DFT results

PdS2 (space group #164); GGA-PBE (remark: doubtful); ⟨v_F⟩ 4.218 10⁵ m/s
AlInAsN (space group #25), +1.5% biaxial strain in the (001) plane; LAK; ⟨v_F⟩ 7.646 10⁵ m/s